Task: estimate the r2SCAN+rVV10 result for thallium manganese trichloride (0 0 1) in Pnma (21.7 Å film).
Answer: magnetic moment per atom 1.0 μB/atom

Q: What does r2SCAN+D3(BJ)-ATM give for ZrMgN2 in Pnma?
A: The heat of formation is -1.6 eV per atom.

Q: What does PBEsol give for zinc monoxide (0 0 1) in Pnma (10.4 Å film)?
A: The E_vac − E_CBM is 4.4 eV.
Experiment gives ZnO (wurtzite, P63mc) an electron affinity of 4.35 eV.

Q: What does PBEsol give for NiFe3Mn (11-20) in R3m (8.5 Å film) (remark: doubtful)?
A: The average nearest-neighbor distance ⟨d_NN⟩ is 2.381 Å, the extent of the slab's atomic coordinates along the surface normal is 7.586 Å and the shortest interatomic contact is 2.344 Å.

Q: What does PBEsol give for a sheet of Pt2VSSe5 (remark: doubtful)?
A: The ionization potential is 4.9 eV.

Task: estimate the HSE06 result for SnPb2SeTe2 in P3m1.
Answer: theoretical minimum direct band gap 0.708 eV

Q: What does r2SCAN+D4 give for LiCN4H2O in P-1?
A: The heat of formation is -0.5 eV per atom.

Q: What does PBEsol give for In substituting for Mg in Sn2BeMgP4 in I-4 (1 in 4) (remark: doubtful)?
A: The energy of substitution is 1.1 eV.